Q: What does GGA-PBEsol give for Cl2 Cs1(010) (C2/m) (film 9.4 angstroms in thickness)?
A: The electron affinity is 4.02 eV.

Q: What does r2SCAN+SOC give for Au4 Cu5 Zn1(010) (C2/m) (film 7.7 angstroms in thickness)?
A: The N(E) within ~0.2 eV of EF is 0.304 states/eV per atom.

Task: estimate the HSE result for Al1 Cu1 W1 (P3₁12).
Answer: N(E) within ~0.2 eV of EF 0.354 states/eV per atom

Task: estimate the GGA-PBEsol result for the (100) surface of ScHfSn (P4/nmm) (8.4 Å film).
Answer: N(E) within ~0.2 eV of EF 1.007 states/eV per atom

Q: What does HSEsol give for Ag1 Ca2 Cu2(010) (C2/c) (film 5.6 angstroms in thickness) (remark: doubtful: it includes the strain energy of another functional's geometry)?
A: The surface energy γ is 0.83 J/m2.

Task: estimate the r2SCAN+rVV10 result for a neutral Se vacancy (next to 1 In and 3 Ti) in CuTi4InSe8 (I-4m2) (28-atom cell).
Answer: N(E) within ~0.4 eV of EF 0.333 states/eV per atom, spin polarization near EF 80.37 %, net spin magnetisation per cell 7.863 Bohr magnetons and largest single-site spin moment (m_max) 0.877 Bohr magnetons

Task: estimate the r²SCAN result for La3 P1 Se2 (Immm).
Answer: calculated bandgap 0.00 eV

Q: What does HSE give for the neutral Sr vacancy in Ag1 Pd4 Sr1 (F-43m) (24 atoms per supercell)?
A: The N(E) within ~0.4 eV of EF is 0.486 states/eV per atom.

Task: estimate the LDA result for Hf1 Pd1 Rh1 Sn1(110) (F-43m) (film 6.9 angstroms in thickness).
Answer: N(E) within ~0.2 eV of EF 0.592 states/eV per atom

Q: What does r²SCAN give for Mo5 Ti1 V6(010) (Cmmm) (film 6.5 angstroms in thickness)?
A: The N(E) within ~0.2 eV of EF is 1.241 states/eV per atom.

Q: What does BEEF-vdW give for the (100) surface of Ti4Nb4Zn (I4/mmm) (14.0 Å film)?
A: The N(E) within ~0.2 eV of EF is 1.324 states/eV per atom.

Q: What does vdW-DF2 give for Hf2 Nb2 Zn1(110) (I4/mmm) (film 9.4 angstroms in thickness) (remark: doubtful: it includes the strain energy of another functional's geometry)?
A: The surface energy γ is 1.68 J/m2.

Q: What does HSE give for Hf5Co2Au (I4/mcm)?
A: The N(E) within ~0.4 eV of EF is 0.665 states/eV per atom.

Task: estimate the vdW-DF3-opt2 result for Ag1 Ge1 Ni1 Sr1(100) (P4/nmm) (film 4.0 angstroms in thickness).
Answer: E_vac − EF 4.16 eV

Task: estimate the GGA-PBEsol result for PtPd8As2 (C2/m).
Answer: K0 183 GPa

Task: estimate the HSE12s result for Ni7 Zn3(110) (C2/m) (film 10.3 angstroms in thickness).
Answer: calculated bandgap 0.00 eV

Q: What does r²SCAN give for Pb6 Se5(010) (C2/m) (film 12.6 angstroms in thickness)?
A: The calculated bandgap is 0.40 eV.

Task: estimate the r²SCAN result for Au8 Rh1 (I4/mmm).
Answer: atomic volume 17.1 Å³/atom

Task: estimate the HSE03 result for ordered ZrIn₀.₅Al₀.₅ (Pmmm).
Answer: N(E) within ~0.2 eV of EF 0.527 states/eV per atom and mean Fermi velocity ⟨vF⟩ 5.547 10⁵ m/s

Task: estimate the HSE result for Ga3Al2N2Sb2P (Cm) (remark: doubtful: it includes the strain energy of another functional's geometry).
Answer: mixing energy relative to Ga₃Al₂N₂P₃ and Ga₃Al₂N₂Sb₃ in the Cm structure 45.69 meV atom⁻¹

Task: estimate the AM05 result for the neutral Ge self-interstitial in Ge2 Mg1 Sr1 Zn2 (P-3m1) (pure-element reservoirs, 24-atom supercell) (remark: doubtful: it includes the strain energy of another functional's geometry).
Answer: defect formation energy 1.87 eV

Q: What does PET-OMat-S (machine-learned potential) give for a neutral Co-on-Pd antisite in Co3PdN (Pm-3m) (35-atom cell, from the pure elements)?
A: The defect formation energy is 0.21 eV.

Q: What does r²SCAN give for Ag1 Cd2 Ga1 O4 (I-42m)?
A: The lattice constant a is 5.182 Å, the c-axis length is 8.829 Å, the calculated density is 6.534 g cm⁻³, the nearest-neighbor distance averaged over all atoms is 2.000 Å and the smallest interatomic separation is 1.848 Å.

Task: estimate the LDA result for C1 N3 Ti2 V2(11-20) (R-3m) (film 7.4 angstroms in thickness).
Answer: calculated bandgap 0.00 eV